Sc₃TaN₄ (space group Pm3̄m) | r2SCAN | frequency of the highest optical mode at q = 0 neglecting LO–TO splitting 549 cm⁻¹ | lowest optical phonon frequency 190 cm⁻¹ | root-mean-square vibrational frequency 394 cm⁻¹
VSCl (space group I4̄m2) | r2SCAN | frequency of the highest optical mode at q = 0 neglecting LO–TO splitting 426 cm⁻¹ | IR intensity ratio I_max/ΣI 36 % | integrated molar absorption coefficient of the strongest IR line 109 km/mol per formula unit | total integrated infrared absorption intensity per unit volume 5.04 km/mol per Å³ | position of the strongest IR band 251 cm⁻¹